Calculated properties

* monoclinic HfO2 [P21/c], Si–O complex (Si(Hf)–O(i)), defect charge 0, O site with CN = 4, C1 point symmetry: RPBE at r2SCAN's lattice bond length O-O (at the defect) 1.447 Å, mean distance from Si to 2 O neighbours (for the defect's Si) 1.713 Å
* beta-Ga2O3, O self-interstitial, defect charge +1, O site with CN = 3, C1 point symmetry: RPBE at r2SCAN's lattice bond length O-O (at the defect) 1.353 Å
* bare β-Si3N4 (0001) surface, O atom (bonded to O, and to N of the surface) of intact adsorbed O2, surface coverage 0.67 nm⁻²: r2SCAN+rVV10 (remark: the surface is metastable, as it has a lower form; at best metastable, as a reacted form is lower) bond length O-O 1.49 Å, bond length O-N (to the surface) 1.39 Å, height above the adsorbate-free surface's top heavy atom 0.8 Å
* low quartz (SiO2), As–O complex (As(Si)–O(i)), charge state +1, C1 symmetry: RPBE at r2SCAN's lattice bond length O-O (at the defect) 1.489 Å
* clean MgO(100), O atom (bonded to O and 2 Mg of the surface) of adsorbed atomic O, surface coverage 0.71 nm⁻²: r2SCAN+rVV10 bond length O-O (to the surface) 1.51 Å, bond length O-Mg (to the surface) 2.07 Å, height above the adsorbate-free surface's top heavy atom 1.2 Å
* pristine NiSi(010) in the Pnma setting with b as the smallest lattice parameter, O atom (bonded to O, and to Si of the surface; one of 2 alike) of intact adsorbed O3, surface coverage 0.89 nm⁻²: r2SCAN+rVV10 (remark: the thin slab distorts; the surface is metastable, as it has a lower form; at best metastable, as a reacted form is lower) bond length O-O 1.47 Å, bond length O-Si (to the surface) 1.70 Å, height above the adsorbate-free surface's top heavy atom 1.6 Å
* α-Al2O3 [R-3c], La–O complex (La(Al)–O(i)), charge state +1, C1 symmetry: DFT (r2SCAN) bond length O-O (at the defect) 1.351 Å, net spin moment 1 μB
* bare monoclinic ZrO2(-111), O atom (in HO2; bonded to O, and to 2 Zr of the surface) of reacted H2O2 (split into HO2 (on Zr) and H (on O)), coverage 0.75 per nm²: r2SCAN+rVV10 (remark: other products may be lower) bond length O-O 1.48 Å, shortest bond length O-Zr (to the surface) 2.22 Å, longest bond length O-Zr (to the surface) 2.60 Å, height above the adsorbate-free surface's top heavy atom 0.3 Å
* InGaZnO4 [P2/m], Sn on In's site next to interstitial O, Ga and Zn ordered in rows, charge +1, C1 symmetry: HSE06 at r2SCAN's lattice (remark: the structure may be metastable in r2SCAN) bond length O-O (at the defect) 1.412 Å
* clean NiAl(110), O atom (bonded to O, and to Al and Ni of the surface; one of 2 alike) of intact adsorbed O3, surface coverage 1.08 nm⁻²: r2SCAN+rVV10 (remark: at best metastable, as a reacted form is lower) bond length O-O 1.47 Å, bond length O-Al (to the surface) 1.87 Å, bond length O-Ni (to the surface) 1.97 Å, height above the adsorbate-free surface's top heavy atom 1.3 Å
* HfZrO4 [Pc], Ta–O complex (Ta(Hf)–O(i)), C1-symmetry defect of charge +1 at a 3-fold coordinated oxygen site, polar orthorhombic structure with alternating (001) layers of hafnium and zirconium: DFT (r2SCAN) bond length O-O (at the defect) 1.444 Å, net spin moment 0 μB
* distorted, bare (100) slab of cubic TaN, O atom (bonded to O, and to Ta of the surface; one of 2 alike) of intact adsorbed O2, surface coverage 0.65 nm⁻²: r2SCAN+rVV10 (remark: the thin slab distorts; the surface is metastable, as it has a lower form; at best metastable, as a reacted form is lower) bond length O-O 1.46 Å, bond length O-Ta (to the surface) 1.98 Å, height above the adsorbate-free surface's top heavy atom 1.4 Å
* O-terminated TiN(111) (1 ML of O on the sites of the next N layer, with H on one third of the O atoms), O atom (in O2; bonded to O, and to Ti of the surface; one of 2 alike) of reacted O3 (split into O (on Ti) and O2 (on Ti)), surface coverage 1.08 nm⁻²: r2SCAN+rVV10 (remark: an idealized termination; other products may be lower) bond length O-O 1.45 Å, bond length O-Ti (to the surface) 1.84 Å, height above the adsorbate-free surface's top heavy atom 2.5 Å
* O-covered Ir(111) (0.25 ML, fcc sites, 2×2), O atom (bonded to O, and to 2 Ir of the surface) of intact adsorbed O2, surface coverage 0.98 nm⁻²: r2SCAN+rVV10 bond length O-O 1.42 Å, bond length O-Ir (to the surface) 2.14 Å, height above the adsorbate-free surface's top heavy atom 0.5 Å